[PBE0-D3(BJ)//ωB97X-D3(BJ)] gas-phase dissociative electron attachment e⁻ + GeMe(NMe2) → Ge(NMe2)⁻ + CH3 (remark: not checked against measurements; a ground state's spin is unsure): 0 K thermochemical limit for the reaction = 2.26 eV
[ωB97M-V//ωB97X-D3(BJ)] gas-phase dissociative ionization e⁻ + Fe(dmbd)(CO)2 → Fe(CO)2⁺ + dmbd + 2 e⁻, dmbd: 2,3-dimethylbutadiene (remark: not checked against measurements; a ground state's spin is unsure): 0 K thermochemical limit for the reaction = 8.24 eV
[B2GP-PLYP-D3(BJ)//ωB97X-D3(BJ)] gas-phase dissociative ionization e⁻ + SiEt2 → SiEt⁺ + C2H5 + 2 e⁻ (remark: not checked against measurements): 0 K thermochemical limit for the reaction = 9.66 eV
[PBE0-D3(BJ)//ωB97X-D3(BJ)] gas-phase dissociative ionization e⁻ + GeCl4(NMe3) → GeCl3(NMe3)⁺ + Cl + 2 e⁻ (remark: not checked against measurements): 0 K thermochemical limit for the reaction = 9.12 eV
[ωB97M-V//ωB97X-D3(BJ)] gas-phase dissociative electron attachment e⁻ + SiH3(NsBu2) → SiH2(NsBu2) + H⁻ (remark: not checked against measurements): 0 K thermochemical limit for the reaction = 3.03 eV
[B2GP-PLYP-D3(BJ)//ωB97X-D3(BJ)] the gas-phase dissociative electron attachment e⁻ + CoOI2 → CoOI⁻ + I (remark: not checked against measurements; a ground state's spin is unsure): 0 K thermochemical limit for the reaction = -1.89 eV
[r2SCAN-D4//ωB97X-D3(BJ)] the gas-phase dissociative electron attachment e⁻ + GeHMe2Cl → GeMe2Cl⁻ + H (remark: not checked against measurements): 0 K thermochemical limit for the reaction = 1.48 eV
[B2GP-PLYP-D3(BJ)//ωB97X-D3(BJ)] the gas-phase dissociative ionization e⁻ + Hhfac → CF3C(O)CHC(CF2)OH + F⁺ + 2 e⁻, parent molecule: hexafluoroacetylacetone (enol) (remark: this method's mean absolute error is over its lab check's limit): 0 K thermochemical limit for the reaction = 22.18 eV